First-principles data

CaIr3B2 (space group P6/mmm) by DFT (r2SCAN) → color coordinate L* 73, CIELAB a* -2, CIE b* 2, chroma (C*ab) 3
HgInGaTe4 (space group I-4) by r2SCAN+rVV10 → shear modulus G 17.3 GPa, tensile modulus 44.0 GPa, Poisson ratio (ν) 0.27, mass density 6.39 g/cc, bulk modulus B 31.8 GPa, universal anisotropy index (5G_V/GR + KV/KR − 6) 0.86
K3GeO3(NH2) (space group P-1) by DFT (r2SCAN) → stiffness matrix element C44 18.7 GPa, stiffness matrix element C55 18.8 GPa, stiffness matrix element C66 15.7 GPa, stiffness matrix element C14 -6.9 GPa, stiffness matrix element C15 -2.6 GPa, stiffness matrix element C16 3.6 GPa
SmMn7O12 (space group Im-3) by r2SCAN+U → real part of the dielectric function at 633 nm 1.1, ε2 at 633 nm 1.4
C11H11N5O7 (space group Cc) by r2SCAN+rVV10 → number of electrons in occupied 2p states per C atom 2.6, centre of gravity of the occupied C 2p states with respect to the top of the valence band -5.20 eV, number of electrons in occupied 1s states per H atom 0.6, centre of gravity of the occupied H 1s states with respect to the top of the valence band -5.83 eV, number of electrons in occupied 2p states per O atom 4.4, centre of gravity of the occupied O 2p states with respect to the top of the valence band -3.59 eV
SrPt2Sb2 (space group P21/m) by DFT (r2SCAN) → dNN(Pt–Sb) 2.65 angstrom, dNN(Sr–Pt) 3.22 angstrom
UO2Cl2 (space group Pnma) by r2SCAN shifted to the HSE06 gap → long-wavelength refractive index 1.98, high-frequency relative permittivity 3.90, index of refraction at 589 nm 2.07, Δn(λ → ∞) 0.175, Δn(589 nm) 0.262, Abbe coefficient 12
Cs2OsO2Br4 (space group I4/mmm) by r2SCAN+rVV10 → hole effective mass in the ab plane 1.7 m_e
BaCo6As4 (space group I4/mmm) by DFT (r2SCAN) → number of electrons in occupied 4p states per As atom 3.9, normalized first moment of the occupied As 4p projected density of states about EF -4.51 eV
NaLaNiWO6 (space group P21/m) by r2SCAN+U → DOS effective mass md* of the conduction band 11 m_e, effective density of states in the conduction band at 300 K 8.8e+20 cm^-3, spacing of the two lowest conduction bands in the spin channel of the CBM 0.00 eV, mh 4.8 m_e, hole DOS mass mdh 7.0 m_e, Nv at 300 K 4.6e+20 cm^-3
Ce4N2Te3 (space group Pnma) by r2SCAN+rVV10 → nitrogen site moment -0.04 Bohr magnetons
Cs2RbMnO4 (space group Imm2) by hybrid DFT (HSE06) → calculated Eg^dir 3.75 eV
B2 LuAu (space group Pm-3m) by DFT (r2SCAN) → volume-normalized absorption cross section of a small nanosphere in water (400–700 nm) 34 μm²/μm³, volume-normalized absorption cross section of a small nanosphere in water (700–1350 nm) 3.4 μm²/μm³
MoO(PO4) (space group P4/n) by r2SCAN+U+rVV10 shifted to the HSE06 gap → refractive index perpendicular to the c axis at 589 nm 2.08, refractive index n in the crystallographic c direction at λ = 589 nm 2.20
C14 W2Co3Si by DFT (r2SCAN) → density of states at the Fermi level 0.88 per eV per atom
La2Cu7Al (space group P-4m2) by DFT (r2SCAN) → mean Bader effective charge QB of La 1.51 e, mean Bader effective charge QB of Cu -0.58 e, mean Bader effective charge QB of Al 1.05 e
SrAuGa (space group P-6m2) by DFT (r2SCAN) → mean Sr Bader volume 19.3 Å^3, mean Au Bader volume 32.1 Å^3, mean Ga Bader volume 23.9 Å^3
WMoRh (space group I4mm) by DFT (r2SCAN) → worst-axis ρ0λ 13.1 ×10⁻¹⁶ Ω m²
Sr3MgPt8 (space group R3m) by DFT (r2SCAN) → volume-normalized absorption cross section of a small nanosphere in water (400–700 nm) 19 μm²/μm³, volume-normalized absorption cross section of a small nanosphere in water (700–1350 nm) 5.0 μm²/μm³
CaYCuZn (space group P4mm) by DFT (r2SCAN) → dNN(Y–Cu) 2.93 angstrom, dNN(Y–Zn) 3.03 angstrom, dNN(Ca–Cu) 3.19 angstrom
SrSn5Cl12 (space group C2/m) by r2SCAN+rVV10 → mean Bader effective charge QB of Sr 1.63 e, mean Bader effective charge QB of Sn 1.35 e, mean Bader effective charge QB of Cl -0.70 e
NaBaTiNbO6 (space group F-43m) by DFT (r2SCAN) → dNN(Ti–O) 1.98 angstrom, dNN(Nb–O) 1.99 angstrom, dNN(Ba–O) 2.81 angstrom, dNN(Na–O) 2.81 angstrom
MnPtGeO6 (space group P-31c) by r2SCAN+U → dNN(Ge–O) 1.89 angstrom, dNN(Mn–O) 1.95 angstrom, dNN(Pt–O) 1.99 angstrom
Ba2NiMnClF7 (space group P21/m) by r2SCAN+U → ⟨μ_spin(Ni)⟩ including induced moments 2 Bohr magnetons, ⟨μ_spin(Mn)⟩ including induced moments 5 Bohr magnetons